Calculated properties

Q: What does DFT (r2SCAN) give for tetragonal Ir₃PtAl₄ in P4/mmm?
A: The lattice constant a is 2.921 Å and the lattice constant c is 12.86 Å.